First-principles data

Compound & Space group & Case & Functional & Remark & Result \\
\hline
WTiS$_{2}$Se$_{2}$ & R3m, rhombohedral & in the unit cell of WSnS$_{2}$Se$_{2}$ & rVV10 & - & lowest zone-centre optic mode frequency (negative when imaginary) 17.59 cm-1 \\
CdBeSe2 & I-42d & - & r²SCAN & - & calculated minimum direct band gap 2.323 eV \\
Hf$_{3}$S$_{2}$Se$_{3}$Te & P3m1, trigonal & biaxial ε$_{∥}$ = -1.6%, (0001) plane & TASK & - & electronic density of states near the Fermi level (within about 0.2 eV) 0.137 states/eV per atom \\
nitrogen & C2/c, monoclinic & ε_[001] = +1%, uniaxial & r2SCAN+D3(BJ) & - & energy relative to the unstrained structure 0.152 meV atom⁻¹; uniaxial tensile stress (negative in compression) 0.016 GPa \\
Ta2P3 & P-6m2 & - & MACE-MPA-0 (machine-learned potential) & - & lowest zone-centre optic mode frequency (negative when imaginary) 76.48 cm-1 \\
ordered In$_{0.25}$Ga$_{0.75}$As$_{0.75}$Sb$_{0.25}$ & Pm, monoclinic & - & optPBE-vdW & without LO-TO splitting & top zone-centre optical mode 230 cm-1 \\
LuIn$_{2}$GaN$_{4}$ & P3m1, trigonal & - & PET-MAD-S 1.6 (machine-learned potential) & - & elastic constant C$_{44}$ 41.82 GPa; VRH Poisson's ratio 0.335; aggregate compressional wave velocity V$_{P}$ 5.303 km/s; S-wave velocity of the polycrystalline material 2.642 km/s; Debye temperature from elastic constants 359.7 K \\
GaAlO2 & R-3m & - & HSE & doubtful & calculated VBM–CBM gap 0.90 eV \\
ordered FeSn$_{0.5}$Ge$_{0.5}$ & Fm$\bar{3}$m, cubic & in the unit cell of Fe$_{2}$AlGe & DFT-LDA & - & net magnetization 0.00 μB per atom \\
Sc$_{4}$GeO$_{8}$ & C2/m, monoclinic & - & r2SCAN+D3(BJ) & - & mean high-frequency relative permittivity 4.079; direction-averaged n(0) 2.020 \\
MgTiRuIr & F$\bar{4}$3m, cubic & (111)-plane biaxial strain: +2%, cell clamped out of plane & LDA+SOC & - & electronic density of states near the Fermi level (within about 0.2 eV) 0.757 states/eV per atom; Fermi velocity averaged over the Fermi surface 3.990 10⁵ m/s \\
CaSnC$_{4}$N$_{4}$S$_{4}$ & C2, monoclinic & - & AK13 & doubtful & electron effective mass m* 1.30 m_0 \\
wurtzite indium arsenide & P6$_{3}$mc, hexagonal & ε_[0001] = +0.8%, uniaxial & r²SCAN & - & lowest zone-centre optic mode frequency (negative when imaginary) 42.85 cm-1 \\
Mo$_{2}$AlC & P6$_{3}$/mmc, hexagonal & in the unit cell of Ta$_{2}$AlC & GGA-PBEsol & - & electronic density of states near the Fermi level (within about 0.2 eV) 0.613 states/eV per atom \\
B2 CaPd & - & - & mBEEF & - & volume 22.4 Å³/atom \\
AgNCO & Cmcm, orthorhombic & - & HSE06+D3 & doubtful: it relaxed to a cell whose proportions differ from the given one's by over 8% & calculated minimum direct band gap 3.762 eV \\